DFT results

bare (110)-oriented tungsten surface, ordered monolayer of the phosphonic acid C2H7O3P (R-PO(OH)2 → RPO3H* + ½ H2, R = ethyl) by BEEF-vdW on rev-vdW-DF2 geometries (remark: not checked against measurements; a small difference, which magnifies errors) → ΔE per added molecule (3.54 → 4.04 molecules/nm², ΔE < 0 favorable) -1.6 eV, ΔE per added molecule (4.04 → 4.72 molecules/nm², ΔE < 0 favorable) -2.9 eV
gaseous SiH(NHtBu), name: (tert-butylamido)hydridosilicon by PBE0-D3(BJ)//ωB97X-D3(BJ) (remark: not checked against measurements; more diffuse functions might bind the anion more; the ion is at best metastable) → electron affinity (adiabatic) 0.11 eV, vertical detachment energy (VDE) of the anion 0.29 eV
SiI3OH adsorbed on Si-terminated hexagonal MoSi2(10-11) by optB88-vdW//rev-vdW-DF2 (remark: the same calculation in rev-vdW-DF2 missed its lab check) → E_ads (negative if bound) -0.93 eV, formation energy relative to H2O(g), SiH4(g), HI(g) and H2(g) -3.83 eV
δ-titanium mononitride, B interstitial migration, path: the lowest for long-range travel by DFT (r2SCAN) (remark: not checked against measurements) → migration energy ΔEm 1.07 eV
reaction TaCl* + H* → Ta* + HCl* on N-terminated ε-TaN(10-11) by harmonic transition-state theory on optB88-vdW//rev-vdW-DF2 (remark: the same calculation in rev-vdW-DF2 missed its lab check on barriers; freeing the products takes more than this barrier; only an estimate, as no saddle converged; a reactant or product has no intact minimum) → log10 k_fwd (s⁻¹ per site, unit coverages) at 200 °C -24.4, log10 k_fwd (s⁻¹ per site, unit coverages) at 300 °C -17.6, log10 k_fwd (s⁻¹ per site, unit coverages) at 400 °C -12.8
a-In–Ga–Zn–O with cation ratio In:Ga:Zn = 1:2:1, In atom (bonded to 6 O; 3.25 Å from the defect) at interstitial H (charge -1; as a hydroxyl; nearest metals Ga at 2.4 Å, In at 2.5 Å, Ga at 3.0 Å, In at 3.3 Å and Ga at 3.3 Å) by HSE06 on r2SCAN geometries (remark: such values missed their lab check, which had only other elements; a learned potential made the glass; metals trap two of the electrons, and in HSE06 such forms are almost never as stable as charge +1; includes a lasting rearrangement of the glass) → ¹¹⁵In nuclear quadrupole coupling constant (C_Q) -86 MHz
an isolated pair of neutral Lu and Au atoms, lowest electronic state found, head-on collision, by centre-of-mass energy by scalar-relativistic PBE0 (remark: not checked against measurements) → internuclear separation at closest approach for E = 1000 eV 0.764 angstrom, internuclear separation at closest approach for E = 3000 eV 0.581 angstrom
carborundum in P63mc, #186, interstitial helium at a (0001) single Shockley-type stacking fault, (3,1) in Zhdanov notation,, 4H polytype, Zhdanov stacking sequence running towards the silicon face, in the 0 charge state by PBEsol on rescaled r2SCAN geometries (VASP) (remark: not checked against measurements) → energy of segregation to the preferred site within or next to the fault (negative when segregation is favored) -0.009 eV
single W atom on free-standing ML 1H-WS2 with one empty S column, at the saddle point for penetration through the sheet by r2SCAN+rVV10 → vertical distance from the sheet midplane 0.46 angstrom, Bader partial charge of tungsten 0.18 e, Hirshfeld spin moment of W 0.00 μB, M_tot 0 μB, shortest W–W interatomic distance 2.25 angstrom, shortest W–S interatomic distance 2.62 angstrom
the gas-phase dissociative ionization e⁻ + ClO3 → ClO2⁺ + O + 2 e⁻ by r2SCAN-D4//ωB97X-D3(BJ) (remark: not checked against measurements) → thermodynamic threshold energy at 0 K 12.44 eV
gas-phase negative ion formation via e⁻ + ZrOF2 → ZrOF + F⁻ by r2SCAN-D4//ωB97X-D3(BJ) (remark: not checked against measurements) → thermodynamic threshold energy at 0 K 3.17 eV
the aqueous cleavage of the Ga-O bond of Ga(OH)2(H2O)-OSi(OH)3 (a cluster model of a silicate of Ga) by HF with H3O⁺, 3 further explicit waters, etchant at 1 mol/L, its parts already together, a path on which the metal first binds the new group by ωB97M-V/SMD//B3LYP-D4 (remark: this method missed its lab check; the change with temperature is unreliable; the metal has fewer neighbors than in many solids, so may react far more easily than its film; the metal may hold too few waters; ωB97M-V's barriers on metals are below measured ones; forms with a further bridge, which can be much lower, were left out) → Gibbs free energy barrier at 80 °C (largest rise from the reactants or any preceding minimum) 40.0 kJ mol⁻¹, log10 k (Eyring, per bond, k in s⁻¹, 80 °C, 1 M preassociated etchant) 6.9